Simulation summary

Within harmonic transition-state theory on optB88-vdW//rev-vdW-DF2, the reaction Sc(acac)3* → Sc(CH3C(O)CHC(CH2)O)(acac)2* + H* on Al/Sc-terminated Al3Sc(111) precovered with 15.3 Al per nm² (2.03 nm² cell, acac: acetylacetonate) (remark: the same calculation in rev-vdW-DF2 missed its lab check on clean surfaces' barriers; the surface itself rearranges; an adsorbed state may be short-lived; the layer rearranges into a higher form than its reference, and a lower one may exist; may be too fast, as any rise to the separated fragments isn't counted) is found to have a log10 of the forward rate constant in s⁻¹ (200 °C) of 3.6, a log10 of the forward rate constant in s⁻¹ (300 °C) of 5.2 and a log10 of the forward rate constant in s⁻¹ (400 °C) of 6.4.